Formula	Symmetry	Case	Theory	Remark	Result
orthorhombic AlInZnO4	Cmcm	Mg at the Al position (Mg_Al)	r2SCAN with HSE06 band edges	further charges may be stable	number of unpaired electrons per defect of charge 0 1; number of unpaired electrons per defect of charge -1 0.00
monoclinic Gd3ONSe2 (20-1) surface	C2/m	top layer O, then Gd	r2SCAN	-	vertical relaxation of surface oxygen (negative towards the centre of the slab) -0.12 Å
orthorhombic InYTe3	Ama2	-	r2SCAN+rVV10	-	single-layer ionization energy (IE) 5.71 eV; single-layer electron affinity 4.48 eV; layer height h from lowest to highest nucleus 8.69 Å; d_interlayer (bulk) 11.79 Å; closest interlayer contact distance 3.89 Å
orthorhombic Cd3TeS2 (100) surface	Fdd2	top layer Cd, then CdTeS2, from the bulk band edges	r2SCAN+rVV10	-	E_vac − E_CBM 4.70 eV
petedunnite (ZnCaSi2O6)	-	Al at the Si position (Al_Si)	r2SCAN with HSE06 band edges	-	number of unpaired electrons per defect of charge +2 1; number of unpaired electrons per defect of charge +1 0.00; number of unpaired electrons per defect of charge 0 1; number of unpaired electrons per defect of charge -1 0.00
orthorhombic RhCaSr2	Cmcm	-	r2SCAN+rVV10	-	atomic volume 34.4 A^3/atom
Cr(BF4)2	C2/c	(10-1) surface, ending in F over F and B	r2SCAN+U	-	surface energy σ 0.13 J/m²
cubic BiCs3O3 (110) surface	P213	top layer O, then CsO2, from the bulk band edges	HSE06	-	VBM depth below vacuum 4.66 eV
monoclinic Ta2O9Te2	P21/c	vanadium at the Ta position, atomic position 4e: 0.37, 0.0, 0.6	DD-RSH-CAM	further charges may be stable	charge-state transition level (−4/−2) referenced to the VBM 5.42 eV; charge-state transition level (−4/−2) under the CBM 0.43 eV
K2IrF6	P-3m1	(01-11) surface, ending in 2 F over F	r2SCAN	-	surface energy σ 0.21 J/m²
monoclinic Ba5Nb2O11 (110) surface	C2/c	top layer a half-occupied layer of Ba4O2, then O	r2SCAN	-	electron work function 4.32 eV
CuAu-I ordered In0.5Ga0.5As	P-4m2	complex formed by an In vacancy and Te at the As position (V_In–Te_As), ordered arrangement of the alloy atoms	HSE06	-	acceptor ionization energy (−1/0) 0.21 eV; charge-state transition level (−1/0) under the CBM 0.41 eV; charge-state transition level (−2/−1) referenced to the VBM 0.45 eV; charge-state transition level (−2/−1) under the CBM 0.18 eV
tetragonal InAu2Y2 (100) surface	P4/mbm	top layer a half-occupied layer of In, then Au	r2SCAN	-	electron work function 4.13 eV
cubic CuRh2Ge (111) surface	Fm-3m	top layer a half-occupied layer of Cu, then Rh	r2SCAN	-	mean in-plane tensile surface stress 2.6 N/m
cubic strontium titanium oxide	Pm-3m	N at the O position (N_O)	r2SCAN with HSE06 band edges	The perfect crystal gains by a distortion that a defect or a carrier set off in another calculation, so it is probably unstable at 0 K, and these numbers are for the undistorted form	full width at half maximum of the emission band at 300 K for electron capture at charge 0 0.66 eV
monoclinic P2S7 (100) surface	P21/c	top layer S, then S	r2SCAN+rVV10	-	vertical relaxation of surface sulfur (negative towards the centre of the slab) 0.09 Å
MgGexSi1−xAs2 (x = 0.375)	I-42d	configurationally random alloy	HSE06	-	calculated E_gap 1.84 eV
trigonal InMg2Sr3 (11-20) surface	P-3m1	top layer InMg2Sr3, then InMg2Sr3	r2SCAN	-	surface energy σ 0.54 J/m²
alpha-quartz germanium oxide	-	complex formed by H in an interstitial position and N at the O position (H_i–N_O)	HSE06	the host may rearrange around H_i(-1)	complex binding energy (Fermi level at the conduction band minimum, positive if bound) 1.46 eV
LaOI	P4/nmm	(001) surface, ending in I over La, from the bulk band edges	HSE06	-	VBM depth below vacuum 7.14 eV
BaPt5	P6/mmm	(10-11) surface, ending in half a plane of Pt over Pt and BaPt2	r2SCAN	-	mean in-plane tensile surface stress 1.4 N/m
delafossite CuGaO2	R-3m	neutral Cu vacancy, Cu-rich	r2SCAN	-	formation energy before geometry optimization 1.38 eV
orthorhombic Ir2LaB2 (010) surface	Fddd	top layer B, then LaIr2	r2SCAN	-	mean in-plane tensile surface stress 2.5 N/m
orthorhombic yttrium monoaluminate (010) surface	Cmcm	top layer 2 Al, then 2 O	r2SCAN	-	vertical relaxation of surface aluminum (negative towards the centre of the slab) -0.80 Å
Nb9PdAs7	P-6	(21-30) surface, ending in As over As and Nb	r2SCAN	-	electron work function 4.33 eV
HoMgIn	P-62m	(10-10) surface, ending in In over Ho	r2SCAN	-	electron work function 4.03 eV
wurtzite gallium mononitride	P63mc	complex formed by Mn at the Ga position and Al at the Ga position (Mn_Ga–Al_Ga)	HSE06	-	complex binding energy (Al_Ga⁰ + Mn_Ga⁺² -> (Al_Ga–Mn_Ga)⁺², positive if bound) -0.04 eV; complex binding energy (Al_Ga⁰ + Mn_Ga⁺¹ -> (Al_Ga–Mn_Ga)⁺¹, positive if bound) 0.03 eV; complex binding energy (Al_Ga⁰ + Mn_Ga⁰ -> (Al_Ga–Mn_Ga)⁰, positive if bound) 0.04 eV; complex binding energy (Al_Ga⁰ + Mn_Ga⁻¹ -> (Al_Ga–Mn_Ga)⁻¹, positive if bound) 0.04 eV
rhombohedral Sr2OCN2	R-3m	native N interstitial (N_i)	r2SCAN with HSE06 band edges	-	zero-phonon line (ZPL) for electron capture at q = 0 2.74 eV; lattice relaxation energy for electron capture by the 0 charge state 1.56 eV; average phonon energy ⟨ħω⟩ for electron trapping at a defect of charge 0 69 meV; classical energy barrier to non-radiative electron capture by the defect in charge state 0 0.22 eV; emission peak energy for radiative electron capture in charge state 0 1.18 eV; full width at half maximum of the emission band at 300 K for electron capture at charge 0 0.83 eV
monoclinic lanthanum pentaphosphide (001) surface	P21/m	top layer La, then P	r2SCAN	-	mean in-plane tensile surface stress -1.3 N/m
monoclinic MnK2P2S6 (001) surface	P21/c	top layer 2 S, then P	r2SCAN+rVV10	-	filled surface-state position with respect to the VB maximum 0.40 eV; mean in-plane tensile surface stress 0.0 N/m
orthorhombic TaBa2O5 (101) surface	Pnma	top layer 2 O, then Ba	r2SCAN	-	surface energy σ 0.58 J/m²
rhombohedral K2ZrB2O6	R-3m	antisite Zr on the K sublattice (Zr_K)	r2SCAN with HSE06 band edges	-	charge-state transition level (+2/+3) referenced to the VBM 2.56 eV; charge-state transition level (+2/+3) under the CBM 2.74 eV; charge-state transition level (+1/+2) referenced to the VBM 3.49 eV; charge-state transition level (+1/+2) under the CBM 1.81 eV; charge-state transition level (0/+1) referenced to the VBM 4.22 eV; donor ionization energy (0/+1) 1.08 eV